compound & symmetry & system & functional & ΔEf [eV] \\
\hline
IrNbTa2 & Fm-3m, cubic & neutral vacancy on the Ta sublattice (VTa), 32-atom cell, from the pure elements & PET-MAD-S 1.6 (machine-learned potential) & 2.3 \\